Computed values

orthorhombic Ti₂NbN₃ (Immm) was studied in DFT (LDA), where its DOS near E_F (about ±0.2 eV) equals 0.421 states/eV per atom. orthorhombic ZrVSi₂ (Pmn2₁) was studied in DFT (r2SCAN), where its DOS near E_F (about ±0.2 eV) equals 0.578 states/eV per atom. Within DFT-PBE, a sheet of CdGeSe3 is found to have a DOS near E_F (about ±0.2 eV) of 0.432 states/eV per atom. Mn2Ni2N (Cmmm) (at 3 GPa) was studied in optB88-vdW, where its DOS near E_F (about ±0.2 eV) equals 0.739 states/eV per atom, its spin polarization around the Fermi energy equals -27.12 % and its largest local magnetic moment (spin contribution) equals 2.612 μ_B. tetragonal VO₂ (P4₂/mnm) (cell parameters taken from TaO₂) was studied in DFT-PBEsol, where its DOS near E_F (about ±0.2 eV) equals 0.660 states/eV per atom and its spin polarization around the Fermi energy equals 97.16 %. A 2D sheet of ReMoTe₄ was studied in DFT-PBEsol, where its DOS near E_F (about ±0.2 eV) equals 0.374 states/eV per atom. cubic Pb₂FeBiO₆ (Fm3̄m) was studied in TPSS (remark: not the ground state; doubtful), where its DOS near E_F (about ±0.2 eV) equals 0.164 states/eV per atom and its spin polarization around the Fermi energy equals -75.43 %. Within DFT-PBEsol, a 2D sheet of TaO₂ is found to have a DOS near E_F (about ±0.2 eV) of 0.881 states/eV per atom.